According to PBE0-D3(BJ) on r2SCAN+rVV10 geometries, one NH3 molecule in glassy Si4O5N2 (lowest-energy solute site in one amorphous cell, centred 2.4 Å from the nearest atom of the solute-free host, minimum solute–host separation r(N–Si) = 2.04 Å) (remark: not checked against measurements; a learned potential made the glass) has a solution energy E_sol (gas-phase reference, negative = bound) of -0.84 eV. According to DD-PBE0 on r2SCAN geometries, interstitially incorporated Ru in amorphous TiO2 (q = +4, midgap Fermi level, mean over the most stable site in each supercell) (remark: not checked against measurements; a learned potential made the glass) has an E_sol vs. isolated Ru atom of -6.44 eV.